DFT results

Q: What does r2SCAN give for a boron dopant on a silicon site paired with a boron dopant on a silicon site in 4H-SiC (4H polytype, charge 0, C1 symmetry, local vibrational mode: the 3rd highest of 4, mostly of atoms other than the defect's B and B, in a phonon gap) (remark: its lab check passed, but had no case like this)?
A: The harm. freq. is 701 cm^-1 and the harmonic wavenumber ω for the doubly ¹⁰B-substituted defect (¹¹B₂ → ¹⁰B₂) is 702 cm^-1.

Task: estimate the r2SCAN result for an oxygen vacancy paired with an aluminum dopant on a lanthanum site in hexagonal La2O3 (charge +2, at a 6-fold site of O, 4-fold site of O and a 4-fold site of O, C1 symmetry, local vibrational mode: the 2nd highest of 4, mainly a stretch of O-Al) (remark: its lab check passed, but had no case like this).
Answer: harm. freq. 651 cm^-1 and harmonic LVM frequency with one ¹⁶O located 1.80 Å from the defect Al replaced by ¹⁸O 632 cm^-1

Task: estimate the r2SCAN+rVV10 result for the band of the Si-O stretch of OH bonded to Si (the lower in wavenumber of 2 such; one mode per cell) at the reacting site before the step O-SiHCl2* + H2O → O-SiHCl(OH)* + HCl (earlier: SiHCl3 binds at O-H and loses Cl as HCl) on amorphous SiO2 with 4.1 OH per nm² (1.5 nm² cell) (remark: such values missed their lab check in r2SCAN+rVV10; one small patch, and a learned potential made the glass).
Answer: harm. freq. 942 cm^-1 and ω_harm (D in place of H) 938 cm^-1

Q: What does RPBE give for F on S's site next to O on S's site in 2H-MoS2 (P63/mmc) (2H polytype, at the measured lattice, charge 0, Cs symmetry, local vibrational mode: the highest of 4)?
A: The harm. freq. is 513 cm^-1.

Q: What does r2SCAN+rVV10 give for the band of the O-H stretch of OH bonded to Hf (one mode per cell) at the reacting site before the step O-H* + SiH3(NSi2H6) → O-SiH3* + disilazane on hydroxylated m-HfO2(-111) surface (OH coverage: 2.3 nm⁻² terminal, 2.3 nm⁻² bridging) (cell area 1.3 nm²) (remark: such values missed their lab check in r2SCAN+rVV10)?
A: The harm. freq. is 3809 cm^-1, the fundamental frequency in the Morse oscillator model is 3623 cm^-1 and the ω_harm (D in place of H) is 2772 cm^-1.

Task: estimate the rev-vdW-DF2 result for the band of the O-H stretch of hydrogen-bonded OH bonded to two Zr (the higher in wavenumber of 2 such; 2 modes per cell) at the reacting site after the step O-H* + SiMe3(NMe2) → O-SiMe3* + HNMe2 on hydroxylated monoclinic ZrO2(001), with 7.5 bridging OH per nm² (1.1 nm² cell) (remark: such values missed their lab check in r2SCAN+rVV10; the product may have lower forms).
Answer: intensity-weighted mean harmonic frequency 3260 cm^-1

Q: What does r2SCAN give for the hydrogen interstitial paired with a silver dopant on a cadmium site in cadmium telluride (CdTe) (charge 0, C3v symmetry, local vibrational mode: the 2nd highest of 2, a bend or wag of H across its bonds to Te and Ag, 2-fold degenerate)?
A: The harm. freq. is 394 cm^-1 and the harmonic frequency calculated in the 64-atom host supercell with one k-point is 392 cm^-1.

Q: What does r2SCAN give for the beryllium interstitial paired with a boron dopant on a gallium site in gallium nitride (GaN) (charge +2, Cs symmetry, local vibrational mode: the 12th highest of 13, shared by the defect's Be and B, in a phonon gap) (remark: its lab check passed, but had no case like this)?
A: The harm. freq. is 370 cm^-1 and the ω_harm (defect B: ¹¹B → ¹⁰B) is 373 cm^-1.